Compound, Symmetry, Functional, Result
V₄MgO₉, P4/n, DFT-HSE06, calculated least direct gap 3.90 eV
Sn₂WTi₅, I4/mmm, DFT-r2SCAN, permittivity at 633 nm (ε1) 7.1; permittivity at 633 nm (ε2) 20